1. wurtzite BeO, [11-20], [0001] shear strain component = +3.6%: Tersoff (force field) E(ε) − E(0) 4.895 meV/atom, shear component of the stress tensor 5.818 GPa
2. MgCdPbZnSe4 [I-4], +1% axial strain in the [110] direction: GGA-PBEsol E(ε) − E(0) 0.100 meV/atom, applied uniaxial stress (σ > 0 for tension) 0.113 GPa
3. Ca4N2ClI [R-3m], +1.2% biaxial strain in the (11-20) plane: GGA-PBEsol E(ε) − E(0) 2.244 meV/atom, average in-plane stress (tensile positive) 1.451 GPa
4. Zn5S2SeTe2 [R3m], +1% uniaxial strain along [1-100]: MACE-MPA-0+D3(BJ) (machine-learned potential) E(ε) − E(0) 0.426 meV/atom, applied uniaxial stress (σ > 0 for tension) 0.582 GPa
5. Sc5Co4Ni [P4/mmm], +2.4% strain along the [100] axis, no transverse cell relaxation: HISS (remark: doubtful) E(ε) − E(0) 4.966 meV/atom, applied uniaxial stress (σ > 0 for tension) 3.825 GPa
6. Ga3AlPAs3 [P3m1], biaxially strained by +2% in the (0001) plane: GFN1-xTB (tight binding) E(ε) − E(0) 7.117 meV/atom, average in-plane stress (tensile positive) 2.423 GPa
7. Sr2HgO2Cl2 [C2/m], biaxially strained by +0.5% in the (001) plane: GGA-PBEsol E(ε) − E(0) 0.094 meV/atom, average in-plane stress (tensile positive) 0.141 GPa
8. pyrite-type PbO2, [110], [001] shear strain component = +3%: r2SCAN+rVV10+SOC E(ε) − E(0) 2.736 meV/atom, shear component of the stress tensor 2.298 GPa
9. Pb2MgSnSe4 [P2/m], +2.25% axial strain in the [010] direction: r²SCAN E(ε) − E(0) 2.620 meV/atom, applied uniaxial stress (σ > 0 for tension) 1.389 GPa
10. InGa2N3 [P3m1], +2.4% biaxial strain in the (0001) plane, other dimensions held: PBEsol+D3(BJ) E(ε) − E(0) 16.33 meV/atom, average in-plane stress (tensile positive) 8.177 GPa
11. TiMoGe2Si2 [Amm2], +1% axial strain in the [001] direction: CHGNet 0.3.0 (machine-learned potential) E(ε) − E(0) 0.771 meV/atom, applied uniaxial stress (σ > 0 for tension) 1.548 GPa
12. fluorite CaF2, +1% axial strain in the [110] direction: r²SCAN E(ε) − E(0) 0.427 meV/atom, applied uniaxial stress (σ > 0 for tension) 1.019 GPa
13. cubic CdS [F-43m], +3% biaxial strain in (111), no Poisson relaxation: WC E(ε) − E(0) 18.16 meV/atom, average in-plane stress (tensile positive) 3.703 GPa
14. NbFe2In [Fm-3m], biaxially strained by +2% in the (110) plane: r²SCAN E(ε) − E(0) 13.21 meV/atom, average in-plane stress (tensile positive) 7.168 GPa
15. AgHg2BSe4 [I-4], biaxially strained by -0.8% in the (001) plane: r²SCAN E(ε) − E(0) 0.572 meV/atom, average in-plane stress (tensile positive) -0.480 GPa
16. Mg5S3Se2 [Cm], +2.4% biaxial strain in the (001) plane: r²SCAN E(ε) − E(0) 5.639 meV/atom, average in-plane stress (tensile positive) 1.546 GPa
17. Ba3Au2Zn2As4 [P-3m1], +3% axial strain in the [1-100] direction: M06-SX E(ε) − E(0) 7.177 meV/atom, applied uniaxial stress (σ > 0 for tension) 2.565 GPa
18. Bi2S2Te [C2/m], +0.75% axial strain in the [100] direction: rVV10 (remark: doubtful: it relaxed to a cell whose proportions differ from the given one's by over 8%) E(ε) − E(0) 0.268 meV/atom, applied uniaxial stress (σ > 0 for tension) 0.390 GPa
19. Mg3ZnO4 [Pm-3m], -4.5% uniaxial strain along [111], other dimensions held: WC E(ε) − E(0) 21.18 meV/atom, applied uniaxial stress (σ > 0 for tension) -15.84 GPa
20. Pb3ZnSTe2Se [Pm], -2.4% uniaxial strain along [001]: r²SCAN E(ε) − E(0) 1.553 meV/atom, applied uniaxial stress (σ > 0 for tension) -0.662 GPa
21. YZrIr2Al [I-4m2], +2.4% axial strain in the [001] direction: mBEEF (remark: doubtful) E(ε) − E(0) 5.100 meV/atom
22. TaB [Cmcm], biaxially strained by +1.6% in the (001) plane: MACE-MPA-0 (machine-learned potential) E(ε) − E(0) 11.39 meV/atom, average in-plane stress (tensile positive) 9.729 GPa
23. RuGe2 [C2/m], +1% axial strain in the [100] direction: HSE E(ε) − E(0) 1.550 meV/atom, applied uniaxial stress (σ > 0 for tension) 3.239 GPa
24. ordered Ge0.125Si0.875 [P3m1], biaxially strained by -1.5% in the (10-10) plane: Tersoff (force field) E(ε) − E(0) 5.524 meV/atom, average in-plane stress (tensile positive) -2.945 GPa
25. AgAlS2 [R-3m], +2% biaxial strain in (0001), no Poisson relaxation: PET-OMat-S (machine-learned potential) E(ε) − E(0) 6.529 meV/atom, average in-plane stress (tensile positive) 2.428 GPa
26. CdInGaSe2Te2 [C2], -2.4% axial strain in the [001] direction: MACE-MPA-0 (machine-learned potential) E(ε) − E(0) 1.375 meV/atom, applied uniaxial stress (σ > 0 for tension) -0.554 GPa
27. Ag2CdSiSe3Te [Cm], biaxially strained by -1.5% in the (100) plane: SOGGA E(ε) − E(0) 2.263 meV/atom, average in-plane stress (tensile positive) -0.857 GPa
28. ScSbSe3 [P21/m], +1% uniaxial strain along [100]: rVV10 E(ε) − E(0) 0.552 meV/atom, applied uniaxial stress (σ > 0 for tension) 0.651 GPa
29. rocksalt HfN [Fm-3m], [110], [001] shear strain component = +5.4%: optB86b-vdW (remark: doubtful) E(ε) − E(0) 11.40 meV/atom
30. Mg3BN3 [P4/mmm], biaxially strained by +1.5% in the (001) plane: vdW-DF-cx E(ε) − E(0) 3.929 meV/atom, average in-plane stress (tensile positive) 3.880 GPa
31. SrAl2C2 [P-3m1], +1% biaxial strain in (0001), no Poisson relaxation: r²SCAN E(ε) − E(0) 2.693 meV/atom, average in-plane stress (tensile positive) 3.054 GPa
32. Ge5Si [I-4m2], +1.6% biaxial strain in (001), no Poisson relaxation: PET-MAD-S 1.6 (machine-learned potential) E(ε) − E(0) 5.262 meV/atom, average in-plane stress (tensile positive) 2.267 GPa